Calculations on Hg2PI2 in P-1 with PET-OMat-S+D3(BJ) (machine-learned potential) (remark: without LO-TO splitting) yield a highest zone-center phonon frequency of 420 cm-1. Calculations on CaRuZn2 in P4/mmm with r2SCAN meta-GGA yield a formation energy of -0.09 eV/atom. Calculations on In2TlAl2Sb5 in Imm2 with rMS-RPBEl yield a computed band gap of 0.00 eV. With HSE06+BSE, we obtain for Cs2LiInCl6 in Fm-3m a binding energy of the lowest direct exciton of 0.856 eV and a refractive index at 589 nm with excitons of 1.897. Calculations on Cu2SnO2 in C2/c with PET-MAD-S 1.6 (machine-learned potential) yield a shear modulus (Hill average) of 27.39 GPa, a Young's modulus (Hill average) of 73.17 GPa, a Poisson's ratio (Hill average) of 0.336, a longitudinal speed of sound in a polycrystal of 4.048 km/s, a transverse speed of sound in a polycrystal of 2.014 km/s and an elastic Debye temperature of 281.5 K. Calculations on iridium monosilicide (IrSi) in P4/nmm with r2SCAN meta-GGA yield a density of 13.16 g/cm³, a mean distance to the nearest neighbour of 2.411 Å, a lattice constant a of 3.245 Å, a lattice constant c of 5.280 Å and a mean distance from the Ir site to its 6 nearest neighbours of 2.509 Å. Experiment gives IrSi (MnP type, Pnma) a density of 13.067 g/cm³ (X-ray density). With r2SCAN meta-GGA, we obtain for YHfB4 in P6/mmm a density of 7.877 g/cm³, a mean distance to the nearest neighbour of 2.103 Å, a lattice constant a of 3.199 Å, a lattice constant c of 7.387 Å and a mean distance from the Hf site to its 12 nearest neighbours of 2.518 Å. Calculations on NaAsS2 in Pm with DFT (PBEsol) (remark: without LO-TO splitting) yield a highest zone-center phonon frequency of 409 cm-1.